Computed values

transition-state theory on rev-vdW-DF2//r²SCAN+rVV10 predicts that tetrakis(dimethylamido)hafnium adsorbed on a full inhibitor layer of butylphosphonic acid (bound by BuPO3H2 + OH* → PC4H10O3* + H2O; 0.7 per nm²) on methylated amorphous SiO2 (a model of SiOCH), with 2.8 Si-CH3 and 1.4 OH per nm² (1.45 nm² cell, gas at 10 Pa) (remark: not checked against measurements; one patch of a glass that a learned potential made; the slab may have a lower form; with estimated vibrations) has a log10 of the equilibrium fractional coverage by the intact molecule, ignoring reactions (250 °C) of -9.5.

transition-state theory on r²SCAN+rVV10 predicts that HfCl4 adsorbed on a full inhibitor layer of butanoic acid (bound by nPrCOOH + NH2* → C4H7O2* + NH3; 4.3 per nm²) on a-Si<sub>3</sub>N<sub>4</sub> with 4.3 NH<sub>2</sub>/nm² and 4.3 NH/nm² (1.16 nm² supercell, gas pressure 10 Pa) (remark: not checked against measurements; one patch of a glass that a learned potential made; the slab has a lower form; with estimated vibrations) has a log10 of the equilibrium fractional coverage by the intact molecule, ignoring reactions (250 °C) of -3.1.

transition-state theory on r²SCAN+rVV10 gives bis(ethylcyclopentadienyl)ruthenium adsorbed on a full inhibitor layer of diethyl sulfide (bound by Et2S → C2H5S* + C2H5*; 2.5 per nm²) on clean (0001) surface of ruthenium (1.57 nm² supercell, gas pressure 10 Pa) (remark: not checked against measurements; with estimated vibrations) a log10 of the equilibrium fractional coverage by the intact molecule, ignoring reactions (250 °C) of -7.5.

transition-state theory on r²SCAN+rVV10 gives bis(cyclopentadienyl)dimethylhafnium adsorbed on a full inhibitor layer of butylphosphonic acid (bound by BuPO3H2 → PC4H10O3* + ½ H2; 5.4 per nm²), less one molecule per cell, on clean (110) surface of tungsten (1.48 nm² supercell, gas pressure 10 Pa) (remark: not checked against measurements; its electronic state is in doubt; the reference layer relaxed to a lower form; with estimated vibrations) a log10 of the equilibrium fractional coverage by the intact molecule, ignoring reactions (250 °C) of -9.6.

transition-state theory on rev-vdW-DF2//r²SCAN+rVV10 predicts that MoO2Cl2 adsorbed on a full inhibitor layer of acetic acid (bound by AcOH → C2H3O2* + ½ H2; 5.6 per nm²) on bare TiN(100) slab (1.78 nm² supercell, gas pressure 10 Pa) (remark: not checked against measurements; the adsorbed precursor is ionized, so this holds only at about one per cell; with estimated vibrations) has a log10 of the equilibrium fractional coverage by the intact molecule, ignoring reactions (400 °C) of -8.8.

transition-state theory on optB88-vdW//r²SCAN+rVV10 gives H2O adsorbed on a full inhibitor layer of aniline (bound by aniline → C6H6N* + ½ H2; 2.6 per nm²) on clean (110) surface of molybdenum (1.54 nm² supercell, gas pressure 10 Pa) (remark: r2SCAN+rVV10 missed its lab check on layers' densities and losses) a log10 of the equilibrium fractional coverage by the intact molecule, ignoring reactions (250 °C) of -7.5.

transition-state theory on optB88-vdW//r²SCAN+rVV10 predicts that dichlorobis(cyclopentadienyl)hafnium adsorbed on bare Cu(111) (0.88 nm² cell, gas at 10 Pa) (remark: not checked against measurements) has a log10 of the equilibrium fractional coverage by the intact molecule, ignoring reactions (250 °C) of -5.0.

transition-state theory on r²SCAN+rVV10 predicts that SiCl4 adsorbed on Si(110), with one H on each top Si atom (1.25 nm² cell, gas at 10 Pa) (remark: not checked against measurements) has a log10 of the equilibrium fractional coverage by the intact molecule, ignoring reactions (250 °C) of -9.6.

transition-state theory on optB88-vdW//r²SCAN+rVV10 gives H2 adsorbed on a full inhibitor layer of aniline (bound by aniline + OH* → C6H6N* + H2O; 4.5 per nm²) on amorphous Al<sub>2</sub>O<sub>3</sub> surface with an OH density of 7.2 nm⁻² (1.11 nm² supercell, gas pressure 10 Pa) (remark: r2SCAN+rVV10 missed its lab check on layers' densities and losses; one patch of a glass that a learned potential made; the slab has a lower form) a log10 of the equilibrium fractional coverage by the intact molecule, ignoring reactions (250 °C) of -8.7.

transition-state theory on optB88-vdW//r²SCAN+rVV10 predicts that (cyclopentadienyl)tris(dimethylamido)hafnium adsorbed on a full inhibitor layer of CF3COOH (bound by CF3COOH + OH* → C2O2F3* + H2O; 4.2 per nm²) on amorphous HfO<sub>2</sub> surface with an OH density of 6.7 nm⁻² (1.19 nm² supercell, gas pressure 10 Pa) (remark: not checked against measurements; one patch of a glass that a learned potential made; with estimated vibrations) has a log10 of the equilibrium fractional coverage by the intact molecule, ignoring reactions (250 °C) of -6.5.